Simulation summary

BaZnBiF [P4/nmm] was studied in PET-MAD-S 1.6+D3(BJ) (machine-learned potential), where its atomic volume equals 24.5 A^3/atom.